Within MACE-MPA-0+D3(BJ) (machine-learned potential), a neutral copper vacancy (site 1 of 3) in Cu3O4Ti (P2/m) (32-atom cell, from the pure elements) is found to have a formation energy of 0.88 eV. Within HSE06 hybrid DFT, La2RuZn3 (R-3m) is found to have a density of states within about 0.4 eV of the Fermi level of 0.556 states/eV per atom. Within DFT-LDA, ordered In0.75Ga0.25Te0.75S0.25 (Cm) is found to have a calculated gap between filled and empty levels of 0.000 eV. Within r2SCAN meta-GGA, ordered Ga1.5Al0.5Se0.5Te2.5 (Cm) is found to have a lattice constant a of 13.82 Å, a lattice constant b of 4.168 Å and a lattice constant c of 12.14 Å. A (001)-oriented surface of P3Ru (P-1) (18.1 Å film) was studied in PBEsol+DMFT, where its largest lasting moment of a d shell in the paramagnet equals 0.082 μB, its largest instantaneous moment of a d shell equals 1.431 μB and its mass enhancement of the quasiparticles equals 1.058. Within PET-MAD-S 1.6 (machine-learned potential), a (001)-oriented surface of AuHfNTi (Cmcm) (4.3 Å film) is found to have a surface energy of 1.79 J/m². PdAuAgIn (I-4m2) was studied in rVV10 (remark: doubtful: it includes the strain energy of another functional's geometry), where its formation energy equals -0.21 eV per atom. As measured, undoped ZnS (2H, P63mc) has a band gap of 3.91 eV (2 K, gap at Gamma). Ta substituting for Zn in wurtzite ZnS (P63mc) (1 in 18) was studied in HSE06 hybrid DFT (remark: doubtful: the moment doesn't fit the electron count, so bands are partly filled on this k-mesh), where its calculated widest gap near the Fermi level equals 1.863 eV, its calculated gap between filled and empty levels equals 0.000 eV, its net spin moment of the cell equals 2.752 μB and its largest spin moment on one atom equals 1.369 μB. Within SevenNet-l3i5+D3(BJ) (machine-learned potential), Ga substituting for Sn in BaSnO3 (Imma) (1 in 6) (remark: doubtful) is found to have a substitution energy of 1.31 eV. Within r²SCAN-L, a freestanding sheet of S2Se8Sn4Zr (Cm) (1 layer) is found to have an electron affinity of 5.50 eV. Within r2SCAN meta-GGA, SrAu3Zn2 (P6/mmm) is found to have a lattice constant a of 5.852 Å and a lattice constant c of 4.069 Å. The (100) surface of CuAl8 (I4/mmm) (8.4 Å film) was studied in DFT (PBEsol), where its work function equals 3.87 eV.